First-principles data

ordered In0.5Ga0.5S0.5Te0.5, neutral Te-on-S antisite defect (Te_S) in a sheet, 36-atom cell, from the pure elements by hybrid DFT (HSE06) → defect formation energy 0.34 eV